DFT results

crystal  symmetry  case  measured  functional  remark  result
La2O3  P-3m1  A-type structure, in tension along [10-10], other stresses relaxed  -  r²SCAN  on a k-mesh that may miss the band edges  computed E_gap (tensile strain = 25%) 3.43 eV; computed E_gap (tensile strain = 26.2%) 3.45 eV; computed E_gap (tensile strain = 27.5%) 3.48 eV
diamond cubic Si  Fd-3m  interstitial Sc, in its lowest form at each charge  Si (Fd-3m): defect level below the conduction band = 0.5 eV (for Sc, double donor, interstitial)  r²SCAN  the spin is unsure  ε(+1/+2) − E_v 0.27 eV; pressure coefficient of ε(+2/+1) − E_V -14 meV/GPa; pressure dependence of the (+2/+1) level depth below E_C, d(E_C − E_T)/dP -3 meV/GPa
monoclinic HfO2  P21/c, monoclinic  Fe_Hf defect, charge +2, spin 3, about C1 symmetry, nucleus: Hf with 7 O at 2.02 to 2.23 Å, 3.91 Å from the atom with the most spin  -  r2SCAN on HSE06 geometries  a lower, rearranged state exists  net spin within the atom's Voronoi cell -0.020 electrons
cyclo[CH(SiH)CHCHCHCH] adsorbed on Ni/Si-terminated NiSi(010) (axes b < a < c)  -  -  -  rev-vdW-DF2  -  shortest Si-Si bond length at the adsorbate/surface interface 2.33 Å; shortest Si–Ni bond length between adsorbate and surface 2.36 Å; shortest C–Si bond length between adsorbate and surface 1.93 Å; shortest C–Ni bond length between adsorbate and surface 2.15 Å; Si–H bond length in the adsorbate 1.50 Å; Si–C bond length in the adsorbate 1.96 Å
gaseous Ru(acac)2(CO)⁻  -  doublet, anion of: bis(acetylacetonato)(carbonyl)ruthenium  -  ωB97X-D3(BJ)  -  highest Hirshfeld spin population on one acetylacetonato ligand 0.07; spin population (Hirshfeld) of coordinated CO 0.01
the gas-phase dissociation Si(NH2)(NMe2)3⁺ → Si(NH2)(NMe2)2 + NMe2⁺  -  -  -  ωB97M-V//ωB97X-D3(BJ)  not checked against measurements; a ground state's spin is unsure; the ion is taken intact, though it has a lower isomer  dissociation energy at 0 K 5.89 eV
gas-phase dissociation Li(allyl)⁺ → Li + allyl⁺  -  -  -  ωB97M-V//ωB97X-D3(BJ)  not checked against measurements  dissociation energy at 0 K 3.74 eV
Re on W's site in free-standing monolayer 2H-WSe2  -  -  -  HSE  -  stable charge state at midgap Fermi level 1 e; largest stable q (signed) 1 e; lowest stable charge state -1 e
amorphous In-Ga-Zn-O (In:Ga:Zn = 4:2:3)  -  In atom (neighbours O at 2.07, 2.08, 2.10 and 2.13 Å; nearest metal Ga at 3.12 Å; 2.49 Å from the defect) at interstitial H (charge +1; as a hydroxyl; nearest metals Zn at 2.4 Å, In at 2.5 Å, Zn at 2.5 Å, In at 2.6 Å and In at 2.6 Å)  -  LAK on r2SCAN geometries  such values missed their lab check, which had only other elements; a learned potential made the glass  C_Q(¹¹⁵In) 181 MHz; EFG asymmetry parameter η 0.57
w-AlN  -  Si_N defect, charge state -1  -  r²SCAN  -  Si–Al distance to the 3 nearest Al neighbors 2.18 Å; force constant k of the Si–Al stretch (3 nearest Al atoms) 15.5 eV/Å²; distance between Si and its 4th closest Al neighbour 2.23 Å; k_stretch(Si–Al) for the 4th nearest Al 12.9 eV/Å²
β-Si3N4  P63/m  Al on Si's site next to C on Si's site, charge -1, atom: C with 4 N at 1.45 to 1.58 Å, part of the defect  -  r²SCAN  -  C Bader charge q (ground state) 1.22 e
otherwise clean Si(001) 2×1 surface with one As atom in the nearest equivalent outermost-layer site not bonded to the site  -  reaction Cl* + H* → HCl(g) (recombinative desorption) at the two atoms of one dimer (Si-Cl and Si-H), surface cell area 2.36 nm²  -  r2SCAN+rVV10  -  zero-point energy correction to the reaction energy to the separated products -0.08 eV